When In$_{3}$Ga$_{2}$AlSb$_{6}$ (C222, no. 21) is calculated with r2SCAN+D3(BJ)-ATM, the m$_{e}$* is 0.03 m_0.
We ran PBEsol on LaAgAlSi$_{2}$ (I4mm, no. 107) and found that its bulk modulus is 93 GPa.